First-principles data

## ZrTe5 (Cmcm, orthorhombic), holes
r2SCAN + SOC results
remark: The undoped crystal's own electrons and holes change the coefficient by 10 μV/K or more up to 10¹⁹ per cm³ at 300 K, up to 10²⁰ at 600 K and up to 10²⁰ at 900 K, and the second set's often at heavier doping and lower temperature too. Those values, of which some even have their sign reversed, hang on the gap, and on giving electrons and holes the same relaxation time. r2SCAN usually makes a gap too narrow. HSE06 gives these bands a gap of 0.07 eV
peak thermoelectric power factor per relaxation time at 300 K for a thermopower magnitude of 100 μV/K or more: 11 ×10¹⁰ W/(m K² s)
peak thermoelectric power factor per relaxation time at 900 K for a thermopower magnitude of 100 μV/K or more: 49 ×10¹⁰ W/(m K² s)

## Ag2HgGeTe4 (I-4, tetragonal), holes
r2SCAN + SOC results
remark: The undoped crystal's own electrons and holes change the coefficient by 10 μV/K or more up to 10¹⁹ per cm³ at 300 K, up to 10¹⁹ at 600 K and up to 10²⁰ at 900 K, and the second set's often at heavier doping and lower temperature too. Those values, of which some even have their sign reversed, hang on the gap, and on giving electrons and holes the same relaxation time. r2SCAN usually makes a gap too narrow. HSE06 gives these bands a gap of 0.33 eV
thermopower S with 1e+18 carriers/cm³ at 300 K: -18 uV/K
thermopower S with 1e+19 carriers/cm³ at 300 K: 195 uV/K
thermopower S with 1e+20 carriers/cm³ at 300 K: 97 uV/K
thermopower S with 1e+21 carriers/cm³ at 300 K: 32 uV/K